tetragonal WSi2 (I4/mmm) (-1% uniaxial strain along [001]) was studied in LDA (VWN), where its DOS within ~0.2 eV of EF equals 0.081 states/eV per atom.

NiSi (Pmmn) was studied in LDA, where its DOS within ~0.2 eV of EF equals 0.287 states/eV per atom and its avg. Fermi velocity vF equals 5.789 10⁵ m/s.

ordered Sn0.5Ge0.5 (I-4m2, No. 119) was studied in LDA (VWN), where its DOS within ~0.2 eV of EF equals 0.433 states/eV per atom and its avg. Fermi velocity vF equals 12.28 10⁵ m/s.

SnS (P-6m2) was studied in GGA-PBEsol, where its DOS within ~0.2 eV of EF equals 0.257 states/eV per atom, its avg. Fermi velocity vF equals 7.152 10⁵ m/s, its Hill shear modulus equals 14.96 GPa, its aggregate Young's modulus Y (VRH) equals 40.92 GPa, its C11 equals 51.30 GPa and its C12 equals 37.80 GPa. In the lab, SnS (Pnma) shows a shear modulus of 14.5 GPa (ultrasonic pulse echo) and a Young's modulus of 39.6 GPa (ultrasonic pulse echo).

Within LDA, CaGe2 (Cmmm) is found to have a DOS within ~0.2 eV of EF of 0.384 states/eV per atom and a ΔE relative to R-3m of 105.8 meV per atom.

WVS4 (R3m, No. 160) was studied in GGA-PBE, where its DOS within ~0.2 eV of EF equals 0.292 states/eV per atom, its DOS spin polarization near EF equals -44.65 % and its largest on-site spin moment equals 0.898 μB.

Within TPSS, Sc2ZnPb (P4/mmm, No. 123) (+4.5% strain along the [100] axis, no transverse cell relaxation) is found to have a DOS within ~0.2 eV of EF of 0.706 states/eV per atom and an avg. Fermi velocity vF of 3.145 10⁵ m/s.

Pb2Si2CGe3 (Pm, No. 6) was studied in PBE+D3, where its DOS within ~0.2 eV of EF equals 0.139 states/eV per atom.